r2SCAN+rVV10 run on clean Cu(100) surface, inhibitor layer of aniline (bound by aniline → C6H6N* + ½ H2), A = 1.01 nm² per cell (remark: this method missed its lab check on layers' densities and losses) finished: reaction energy per added molecule (from 0 to 1 per nm²) = -0.98 eV, reaction energy per added molecule (from 1 to 2 per nm²) = -0.84 eV, reaction energy per added molecule (from 2 to 3 per nm²) = -0.67 eV, reaction energy per added molecule (from 3 to 3.9 per nm²) = -0.68 eV, reaction energy per added molecule (from 3.9 to 4.9 per nm²) = 0.43 eV
HSE06 (relaxed in HSE06) run on nitrogen-on-oxygen substitutional defect in amorphous indium-gallium-zinc oxide (In:Ga:Zn molar ratio of 1:1:2), at an O position whose bonds measured 1.86 and 1.88 Å to Ga and 1.99 Å to Zn before the defect was introduced (remark: a learned potential made the glass; not checked against measurements, and a related check on crystals missed; one site in one model) finished: transition level below conduction band (0/-1) = 0.82 eV, transition level above valence band (0/-1) = 1.64 eV
r2SCAN on r2SCAN+rVV10 geometries run on Si(100)-(2×1), with one H on each dimer atom, surface Si atom (bonded to 3 Si, and to Si of the adsorbate; level with the adsorbate-free surface's top heavy atom) beside the adsorbed product of the step Si-H* + Si(OEt)4 → Si-Si(OEt)3* + EtOH, coverage 0.85 per nm² (remark: the product may have lower forms) finished: Bader charge of Si (ground state) = 0.04 e, Bader charge of Si (with the core hole, counting its charge) = -1.49 e
r2SCAN ΔSCF on r2SCAN+rVV10 geometries run on amorphous Al2O3 with 7.2 OH per nm², F atom (bonded to C, and to Al of the surface) of intact adsorbed CH3F, coverage 0.90 per nm² (remark: not checked against measurements; one small patch, and a learned potential made the glass; the surface is metastable, as it has a lower form) finished: core-level F 1s binding-energy shift (relative to F bonded to C in gaseous CH3F) = 0.44 eV, initial-state part of the F 1s shift (relative to F bonded to C in gaseous CH3F) = 1.93 eV, final-state (screening) part of the F 1s shift (relative to F bonded to C in gaseous CH3F) = -1.49 eV
PBEsol ΔSCF on r2SCAN+rVV10 geometries run on clean Ir(111) surface, Hf atom (bonded to 3 N and 5 C) of intact adsorbed HfCp(NMe2)3, adsorbed at an areal density of 0.98/nm² (remark: not checked against measurements; less sure for a transition metal in a compound) finished: core-level Hf 4f7/2 binding-energy shift (relative to Hf bonded to 3 N and 5 C in gaseous HfCp(NMe2)3, after adding the adsorbate-free surface's work function) = 1.18 eV
DFT-r2SCAN run on wurtzite AlN with Mg on 8.33% of the cation sites and Hf on 8.33% of the cation sites, (0001) film at +1% biaxial strain, one quasi-random Al40Mg4Hf4N48 cell (remark: not checked against measurements) finished: lattice constant a = 3.207 Å, lattice constant c = 4.969 Å
r2SCAN+rVV10 run on Pca2₁ Hf0.5Zr0.5O2 with 6.25% Ce on the cation sites, (111) film, biaxial strain ε = -3%, one quasi-random cation arrangement in a Hf15Zr15Ce2O64 cell finished: volume per cation site = 32.88 Å³, mean polar displacement of the anions from their fluorite sites = 0.289 Å, mean in-plane stress (positive if tensile) = -12.9 GPa
transition-state theory on rev-vdW-DF2//r2SCAN+rVV10 run on Cu2O(100) with a bridging OH density of 5.6 nm⁻², as a model of the native oxide on Cu, reaction [C2H5O]* + Ru(tmm)(CO)3 → [C2H5O]Ru(tmm)(CO)2* + CO (Ru(tmm)(CO)3 = tricarbonyl(trimethylenemethane)ruthenium) at a full inhibitor layer of ethanol (bound by EtOH + OH* → C2H5O* + H2O; 5.6 per nm²), less one molecule per cell,, surface cell area 1.43 nm², p = 10 Pa (remark: not checked against measurements; a higher saddle may lie on the way; a surface atom is drawn up, over an unknown barrier; an unconfirmed saddle; with estimated vibrations) finished: log10 of the net rate per site in s⁻¹, ignoring competing reactions (150 °C) = -33.6, log10 of the net rate per site in s⁻¹, ignoring competing reactions (250 °C) = -26.8, log10 of the net rate per site in s⁻¹, ignoring competing reactions (350 °C) = -22.2
PBEsol on r2SCAN+rVV10 geometries run on defective BaTiO3 in the perovskite structure with 1 O vacancy and 2 Ti-site Y per 8 f.u., stress-free P1 cell, most stable ordering found, pseudocubic frame with a ≤ b ≤ c (remark: not checked against measurements) finished: mean Born effective charge of Ti along a = 5.39 e, mean Born effective charge of Ti along b = 5.40 e, mean Born effective charge of Ti along c = 4.83 e, mean Born effective charge of O along a = -2.76 e, mean Born effective charge of O along b = -2.76 e, mean Born effective charge of O along c = -2.67 e
transition-state theory on optB88-vdW//r2SCAN+rVV10 run on amorphous SiO2 with 4.1 OH/nm², reaction [C8H17O3P]H* + RuO4 → [C8H17O3P]ORuO2(OH)* at a full inhibitor layer of octylphosphonic acid (bound by OctPO3H2 + OH* → PC8H18O3* + H2O; 4.1 per nm²), less one molecule per cell,, surface cell area 1.45 nm², p = 10 Pa (remark: not checked against measurements; an unconfirmed saddle; one patch of a glass that a learned potential made; the reference layer relaxed to a lower form; the slab has a lower form; with estimated vibrations) finished: log10 of the net rate per site in s⁻¹, ignoring competing reactions (150 °C) = -7.0, log10 of the net rate per site in s⁻¹, ignoring competing reactions (250 °C) = -5.5, log10 of the net rate per site in s⁻¹, ignoring competing reactions (350 °C) = -5.2
r2SCAN + T-matrix and Boltzmann transport run on indium gallium zinc oxide (ZnInGaO4) [R3m], antimony atom occupying a zinc lattice site, ordered structure, charge state +3, phonon-carrier scattering neglected, directionally averaged (remark: this method missed its lab check on dopants that give free carriers; the defect's scattering is probably a little low; the real, disordered material conducts heat much less well) finished: threshold defect concentration (lowering the lattice thermal conductivity at 300 K by 10%) = 2.2e+19 cm⁻³, threshold defect concentration (lowering the lattice thermal conductivity at 300 K by 50%) = 4.6e+20 cm⁻³
CCSD(T)//ωB97X-D3(BJ) run on gas-phase ion-pair formation e⁻ + B(O)Me → BMe⁺ + O⁻ + e⁻ (remark: not checked against measurements) finished: thermochemical threshold energy at 0 K = 16.61 eV
HSE06 on r2SCAN+rVV10 geometries run on layered hexagonal (held flat) AlN with Zn on 8.33% of the cation sites and Si on 8.33% of the cation sites, clamped to the wurtzite phase's (0001) plane at +2% biaxial strain, one quasi-random Al40Zn4Si4N48 cell (remark: not checked against measurements) finished: energy relative to the wurtzite film = 314.4 meV per formula unit
DFT-HSE06 run on boron carbide (B4C) [Cm], interstitial iron atom, chemical potentials referenced to the elemental phases (remark: a lower state may be missing; a hybrid suits this metal reservoir poorly; not checked against measurements) finished: formation energy with Fermi level at valence band top (charge -2) = 10.52 eV
PBEsol on r2SCAN+rVV10 geometries run on tetragonal (P4mm) BaTiO3(001) sandwiched between short-circuited Ir(001) electrodes, 17 cation planes thick, ending in TiO2, fcc Ir strained to fit the film, abrupt single-domain model (remark: the same calculation in HSE06 missed its lab check; carriers spilled into the film in r2SCAN+rVV10, so barriers and fields reflect a pinned band edge, not the interface) finished: electron barrier (interface that the polarization points away from) = 0.25 eV, electron barrier (interface that the polarization points toward) = -0.33 eV, hole barrier (interface that the polarization points away from) = 1.55 eV, hole barrier (interface that the polarization points toward) = 2.14 eV
RPBE//rev-vdW-DF2 run on Al(N(CH3)2)2(MeCp) adsorbed on Al/Sc-terminated Al3Sc(111) (remark: the same calculation in rev-vdW-DF2 missed its lab check) finished: adsorption energy (negative if bound) = -0.10 eV, formation energy (against Al(s), CH4(g), NH3(g) and H2(g)) = 11.54 eV